Simulation summary

Formula & Symmetry & System & Theory & Remark & CBM effective mass [mₑ] \\
\hline
HfSSe & R3m & - & PBE+D3(BJ) & - & 0.27 \\
ZnSnO$_{2}$ & P4mm & - & LDA & - & 0.47 \\
ordered Sn$_{0.25}$Ge$_{0.75}$O & Pm & - & rev-vdW-DF2 & - & 0.59 \\
In$_{2}$Ga$_{3}$Al$_{3}$N$_{8}$ & Cm & +1.5% uniaxial strain along [001] & GGA-PBE & doubtful: the differences between the cells may be largely numerical noise or rounding & 0.17 \\